DFT results

MgSb in Pbca by r2SCAN+rVV10 shifted to the HSE06 gap -> calculated E_onset − E_g 0.45 eV, direct optical absorption onset E_onset at 10 μm⁻¹ 1.68 eV, α_direct at λ = 589 nm 29 per μm, ideal solar conversion efficiency of a 0.5 micron thick PV cell without phonon-assisted absorption 17.1 %
K2VAs2 in Ibam by r2SCAN+rVV10 shifted to the HSE06 gap -> calculated E_onset − E_g 0.00 eV, direct optical absorption onset E_onset at 10 μm⁻¹ 0.87 eV, α_direct at λ = 589 nm 2.9 per μm, ideal solar conversion efficiency of a 0.5 micron thick PV cell without phonon-assisted absorption 25.8 %
Li2ZrGeSe4 in P2/m by r2SCAN shifted to the HSE06 gap -> calculated E_onset − E_g 1.08 eV, direct optical absorption onset E_onset at 10 μm⁻¹ 1.93 eV, α_direct at λ = 589 nm 23 per μm, ideal solar conversion efficiency of a 0.5 micron thick PV cell without phonon-assisted absorption 4.4 %
BiHgTeI in P3m1 by r2SCAN shifted to the HSE06 gap + spin-orbit coupling -> calculated E_onset − E_g 0.08 eV, direct optical absorption onset E_onset at 10 μm⁻¹ 1.44 eV, α_direct at λ = 589 nm 30 per μm, ideal solar conversion efficiency of a 0.5 micron thick PV cell without phonon-assisted absorption 14.9 %